Computed values

[r2SCAN+rVV10] V_O defect in the interface region of a-HfO2 on a-InGa3Zn2O8, 5.5 Å into the amorphous HfO2 from interface 2, total charge 0, reaction: the O vacancy + H2 → 2 H on its cations (remark: one path at one site in one model; the start was held apart, and is no minimum; the H2 is bound to the site; may include a change elsewhere in the stack; more than one step, with one saddle converged; a lower spin state wasn't relaxed; not checked against measurements): ΔE‡ (forward) = 0.22 eV
[r2SCAN] silicon dangling bond with two O back-bonds and one Si back-bond near the SiO2/Si(110) interface, 1.4 Å into the amorphous SiO2 from interface 1, total charge 0, reaction: Si• + NH3 → Si-NH2 + H (remark: one path at one site in one model; the released atom ends up bonded, not free; an end point may not be fully relaxed; more than one step, with one saddle converged; not checked against measurements): ΔE‡ (forward) = 0.20 eV